DFT results

RuOs2O6 [P42/mnm] (face: (1 1 0)) was studied in the study of a magnetic slab (r2SCAN), where its excess magnetic moment of the highest-moment element at the surface relative to the bulk equals -0.37 μ_B.
Within the study of a magnetic slab (r2SCAN), Co2HfGe [Fm-3m] (face: (1 1 0)) is found to have an excess magnetic moment of the highest-moment element at the surface relative to the bulk of -0.15 μ_B.